r2SCAN predicts that an O atom (bonded to 1 In, 1 Ga and 2 Zn; 3.22 Å from the defect) at an O vacancy (charge 0; the missing O was bonded to 2 In and 1 Zn; nearest metals Zn at 1.3 Å, In at 2.1 Å, In at 2.2 Å, Ga at 2.9 Å and Ga at 3.0 Å) in amorphous multicomponent oxide with In, Ga and Zn cations in a mole ratio of 2:1:3 (remark: not checked against measurements; a learned potential made the glass; with the core hole its sign may differ) has an initial-state O 1s binding-energy shift (relative to its element's mean in the defect-free film) of -0.07 eV and an initial-state O 1s binding-energy shift (relative to the same atom without the defect) of -0.16 eV.